HSE run on 4H-carborundum, substitutional Al on the Si site complexed with O in an interstitial position (Al_Si–Oᵢ), 4H polytype, charge 0, spin 1/2, on the quasi-cubic site of Si, about Cs symmetry, nucleus: C with 1 O at 1.37 Å, 2 Si at 1.82 Å and 1 Al at 2.36 Å, with the most spin finished: principal ¹³C hyperfine value (smallest in size) = 9.95 MHz, principal ¹³C hyperfine value (middle in size) = 13.4 MHz, principal ¹³C hyperfine value (largest in size) = 212 MHz, core-polarization part of the isotropic ¹³C hyperfine coupling = -76.4 MHz